Computed values

Ti$_{2}$Pt$_{2}$GeC (R3m, no. 160) by LDA (remark: doubtful) => static dielectric constant κ 24
CaPbC$_{4}$N$_{4}$S$_{4}$ (C2, no. 5) by GGA-PBEsol => static dielectric constant κ 15